compound; space group; theory; shear modulus (Hill average) [GPa]; Young's modulus (Hill average) [GPa]; elastic constant C11 [GPa]; elastic constant C12 [GPa]; elastic constant C13 [GPa]; elastic constant C33 [GPa]
Ni7Al2Si2; P-6m2; PET-OMat-S (machine-learned potential); 62.98; 168.3; 286.7; 176.5; 84.13; 286.8